DFT results

BiAlTeO6 (space group P312), (10-11) surface plane; r2SCAN meta-GGA (remark: may be polar); surface energy: 1.17 J/m2